First-principles data

ScTiN2 [I4_1/amd]
functional: r2SCAN
formation energy: -2.04 eV per atom

U2TaC3 [P-6m2]
functional: r2SCAN
formation energy: -0.48 eV per atom

LiSrInN2 [P3m1]
functional: r2SCAN
formation energy: -0.52 eV per atom

Li16Nb2ON8 [R-3]
functional: r2SCAN
formation energy: -1.02 eV per atom